{"compound": "Cu2AgB", "space_group": "R3m", "method": "PBEsol", "resistivity–mean free path product in the basal plane [10⁻¹⁶ Ω m²]": 8.609, "ρ0λ along c [10⁻¹⁶ Ω m²]": 13.45, "VRH Poisson's ratio": 0.367, "longitudinal sound speed in the polycrystalline material [km s⁻¹]": 4.811, "shear sound speed (polycrystalline) [km s⁻¹]": 2.207, "θD from the mean sound velocity [K]": 326.4}
{"compound": "tetragonal La2Mg3Sr", "space_group": "P4/mmm", "method": "PBEsol", "resistivity–mean free path product in the basal plane [10⁻¹⁶ Ω m²]": 20.68, "ρ0λ along c [10⁻¹⁶ Ω m²]": 20.71, "VRH Poisson's ratio": 0.245}
{"compound": "hexagonal Ni2SbSn", "space_group": "P-6m2", "system": "+2.4% biaxial strain in the (0001) plane, other dimensions held", "method": "PBEsol", "resistivity–mean free path product in the basal plane [10⁻¹⁶ Ω m²]": 8.052, "ρ0λ along c [10⁻¹⁶ Ω m²]": 18.15, "ΔE vs. the undeformed cell [meV/atom]": 16.60, "average in-plane stress (tensile positive) [GPa]": 6.354}
{"compound": "tetragonal CuIrNb2", "space_group": "P4/mmm", "system": "on the lattice of Nb2IrPd", "method": "r2SCAN", "resistivity–mean free path product in the basal plane [10⁻¹⁶ Ω m²]": 5.890, "ρ0λ along c [10⁻¹⁶ Ω m²]": 11.49}
{"compound": "ZrIrCuZn", "space_group": "I-4m2", "system": "on the lattice of ZrIrPtZn", "method": "PBEsol", "resistivity–mean free path product in the basal plane [10⁻¹⁶ Ω m²]": 18.25, "ρ0λ along c [10⁻¹⁶ Ω m²]": 15.40}
{"compound": "tetragonal Au2BLaZn2", "space_group": "P4/mmm", "method": "PBEsol", "resistivity–mean free path product in the basal plane [10⁻¹⁶ Ω m²]": 11.42, "VRH Poisson's ratio": 0.323, "longitudinal sound speed in the polycrystalline material [km s⁻¹]": 4.116, "shear sound speed (polycrystalline) [km s⁻¹]": 2.105, "θD from the mean sound velocity [K]": 269.5}
{"compound": "hexagonal Sc2Sn", "space_group": "P6_3/mmc", "method": "PBEsol", "resistivity–mean free path product in the basal plane [10⁻¹⁶ Ω m²]": 20.13, "ρ0λ along c [10⁻¹⁶ Ω m²]": 6.392, "VRH Poisson's ratio": 0.282, "longitudinal sound speed in the polycrystalline material [km s⁻¹]": 4.980, "shear sound speed (polycrystalline) [km s⁻¹]": 2.743, "θD from the mean sound velocity [K]": 325.6}
{"compound": "tetragonal AlRuW2", "space_group": "I4/mmm", "method": "PBEsol", "resistivity–mean free path product in the basal plane [10⁻¹⁶ Ω m²]": 7.574, "ρ0λ along c [10⁻¹⁶ Ω m²]": 12.60}
{"compound": "tetragonal Hf2Nb2Zn", "space_group": "I4/mmm", "method": "PBEsol", "resistivity–mean free path product in the basal plane [10⁻¹⁶ Ω m²]": 6.018, "ρ0λ along c [10⁻¹⁶ Ω m²]": 20.48, "VRH Poisson's ratio": 0.328, "longitudinal sound speed in the polycrystalline material [km s⁻¹]": 4.306, "shear sound speed (polycrystalline) [km s⁻¹]": 2.177, "θD from the mean sound velocity [K]": 275.9}
{"compound": "tetragonal Li3Zn", "space_group": "I4/mmm", "method": "r2SCAN", "resistivity–mean free path product in the basal plane [10⁻¹⁶ Ω m²]": 9.237, "ρ0λ along c [10⁻¹⁶ Ω m²]": 9.528}
{"compound": "Ca2PtN2", "space_group": "I4/mmm", "method": "PBEsol", "resistivity–mean free path product in the basal plane [10⁻¹⁶ Ω m²]": 23.23, "ρ0λ along c [10⁻¹⁶ Ω m²]": 10.14, "VRH Poisson's ratio": 0.267, "longitudinal sound speed in the polycrystalline material [km s⁻¹]": 5.042, "shear sound speed (polycrystalline) [km s⁻¹]": 2.845, "θD from the mean sound velocity [K]": 377.4}
{"compound": "tetragonal AuPd2Sn", "space_group": "I-4m2", "system": "on the lattice of AuAg2Sn", "method": "PBEsol", "resistivity–mean free path product in the basal plane [10⁻¹⁶ Ω m²]": 8.896, "ρ0λ along c [10⁻¹⁶ Ω m²]": 9.309}
{"compound": "rhombohedral CSnV2", "space_group": "R-3m", "method": "r2SCAN", "resistivity–mean free path product in the basal plane [10⁻¹⁶ Ω m²]": 7.651, "ρ0λ along c [10⁻¹⁶ Ω m²]": 13.37}
{"compound": "tetragonal Au2CuZn", "space_group": "I-4m2", "method": "r2SCAN", "resistivity–mean free path product in the basal plane [10⁻¹⁶ Ω m²]": 9.295, "ρ0λ along c [10⁻¹⁶ Ω m²]": 7.439}
{"compound": "trigonal ordered Nb0.5Ta0.5Mo2", "space_group": "P3m1", "method": "PBEsol", "resistivity–mean free path product in the basal plane [10⁻¹⁶ Ω m²]": 7.122, "ρ0λ along c [10⁻¹⁶ Ω m²]": 8.582, "VRH Poisson's ratio": 0.320, "longitudinal sound speed in the polycrystalline material [km s⁻¹]": 5.848, "shear sound speed (polycrystalline) [km s⁻¹]": 3.008, "θD from the mean sound velocity [K]": 398.2}
{"compound": "tetragonal HfInNY2", "space_group": "P4/mmm", "method": "PBEsol", "resistivity–mean free path product in the basal plane [10⁻¹⁶ Ω m²]": 12.68, "ρ0λ along c [10⁻¹⁶ Ω m²]": 16.00, "VRH Poisson's ratio": 0.238, "longitudinal sound speed in the polycrystalline material [km s⁻¹]": 5.008, "shear sound speed (polycrystalline) [km s⁻¹]": 2.937, "θD from the mean sound velocity [K]": 356.7}
{"compound": "tetragonal InTi", "space_group": "P4/mmm", "method": "PBEsol", "resistivity–mean free path product in the basal plane [10⁻¹⁶ Ω m²]": 10.16, "ρ0λ along c [10⁻¹⁶ Ω m²]": 15.34}
{"compound": "tetragonal Ba5Ga", "space_group": "P4/mmm", "method": "PBEsol", "resistivity–mean free path product in the basal plane [10⁻¹⁶ Ω m²]": 21.32, "ρ0λ along c [10⁻¹⁶ Ω m²]": 28.90, "VRH Poisson's ratio": 0.229, "longitudinal sound speed in the polycrystalline material [km s⁻¹]": 2.186, "shear sound speed (polycrystalline) [km s⁻¹]": 1.296, "θD from the mean sound velocity [K]": 117.0}
{"compound": "LaPtZn", "space_group": "P-6m2", "method": "r2SCAN", "resistivity–mean free path product in the basal plane [10⁻¹⁶ Ω m²]": 12.74, "ρ0λ along c [10⁻¹⁶ Ω m²]": 14.46}
{"compound": "trigonal GaY3Zn2", "space_group": "P-3m1", "method": "PBEsol", "resistivity–mean free path product in the basal plane [10⁻¹⁶ Ω m²]": 14.59, "ρ0λ along c [10⁻¹⁶ Ω m²]": 15.89, "VRH Poisson's ratio": 0.263, "longitudinal sound speed in the polycrystalline material [km s⁻¹]": 4.540, "shear sound speed (polycrystalline) [km s⁻¹]": 2.574, "θD from the mean sound velocity [K]": 304.6}
{"compound": "hexagonal AgGaSc", "space_group": "P-6m2", "method": "r2SCAN", "resistivity–mean free path product in the basal plane [10⁻¹⁶ Ω m²]": 16.53, "ρ0λ along c [10⁻¹⁶ Ω m²]": 6.473}
{"compound": "tetragonal Ba2Ge2RhRu", "space_group": "P-4m2", "method": "PBEsol", "resistivity–mean free path product in the basal plane [10⁻¹⁶ Ω m²]": 21.79, "ρ0λ along c [10⁻¹⁶ Ω m²]": 26.25, "VRH Poisson's ratio": 0.202, "longitudinal sound speed in the polycrystalline material [km s⁻¹]": 2.954, "shear sound speed (polycrystalline) [km s⁻¹]": 1.804, "θD from the mean sound velocity [K]": 201.6}
{"compound": "rhombohedral InPd", "space_group": "R-3m", "method": "PBEsol", "resistivity–mean free path product in the basal plane [10⁻¹⁶ Ω m²]": 12.54, "ρ0λ along c [10⁻¹⁶ Ω m²]": 7.692, "relative energy vs. the P213 polymorph [meV/atom]": 143.2}
{"compound": "tetragonal IrRh2V", "space_group": "P4/mmm", "method": "r2SCAN", "resistivity–mean free path product in the basal plane [10⁻¹⁶ Ω m²]": 9.988, "ρ0λ along c [10⁻¹⁶ Ω m²]": 9.695}
{"compound": "hexagonal MoP", "method": "r2SCAN", "resistivity–mean free path product in the basal plane [10⁻¹⁶ Ω m²]": 12.93, "ρ0λ along c [10⁻¹⁶ Ω m²]": 9.153}
{"compound": "hexagonal B2BaPt3", "space_group": "P6/mmm", "method": "PBEsol", "resistivity–mean free path product in the basal plane [10⁻¹⁶ Ω m²]": 22.26, "ρ0λ along c [10⁻¹⁶ Ω m²]": 8.890, "VRH Poisson's ratio": 0.332, "longitudinal sound speed in the polycrystalline material [km s⁻¹]": 4.532, "shear sound speed (polycrystalline) [km s⁻¹]": 2.273, "θD from the mean sound velocity [K]": 309.3}
{"compound": "bcc Ta", "system": "+1% uniaxial strain along [001]", "method": "BEEF-vdW", "resistivity–mean free path product in the basal plane [10⁻¹⁶ Ω m²]": 4.309, "ρ0λ along c [10⁻¹⁶ Ω m²]": 4.461, "ΔE vs. the undeformed cell [meV/atom]": 0.578, "σ (uniaxial, tension positive) [GPa]": 1.166}
{"compound": "rhombohedral CuIr", "space_group": "R-3m", "method": "WC", "resistivity–mean free path product in the basal plane [10⁻¹⁶ Ω m²]": 5.035, "ρ0λ along c [10⁻¹⁶ Ω m²]": 5.965}
{"compound": "tetragonal InLa3O", "space_group": "P4/mmm", "method": "PBEsol", "resistivity–mean free path product in the basal plane [10⁻¹⁶ Ω m²]": 10.61, "ρ0λ along c [10⁻¹⁶ Ω m²]": 22.01, "VRH Poisson's ratio": 0.291, "longitudinal sound speed in the polycrystalline material [km s⁻¹]": 3.811, "shear sound speed (polycrystalline) [km s⁻¹]": 2.069, "θD from the mean sound velocity [K]": 235.4}
{"compound": "ZrAl", "space_group": "P4/mmm", "method": "BEEF-vdW", "resistivity–mean free path product in the basal plane [10⁻¹⁶ Ω m²]": 8.503, "ρ0λ along c [10⁻¹⁶ Ω m²]": 13.41}
{"compound": "tetragonal PdSe", "space_group": "P4_2/mmc", "system": "at 3 GPa", "method": "PBEsol", "resistivity–mean free path product in the basal plane [10⁻¹⁶ Ω m²]": 77.29, "ρ0λ along c [10⁻¹⁶ Ω m²]": 39.12}
{"compound": "trigonal TiW2", "space_group": "P-3m1", "method": "PBEsol", "resistivity–mean free path product in the basal plane [10⁻¹⁶ Ω m²]": 6.373, "ρ0λ along c [10⁻¹⁶ Ω m²]": 7.045}